Compound & Space group & Theory & Result \\
\hline
C$_4$N$_2$Ta$_3$Ti$_3$ & #99 & GGA-PBEsol & bulk modulus 314 GPa \\
CuF$_6$Sn & #2 & vdW-DF-cx & magnetic moment 0.12 μB per atom \\